At the r2SCAN, with independent particles level, Ni1 Rh1 Sn4 (P4/mmm) (gap: HSE06, wavelength: 228, period: 100, width: 30, height: 150) shows a n (film, λ = 228 nm) of 1.35 and a k (film, λ = 228 nm) of 2.86.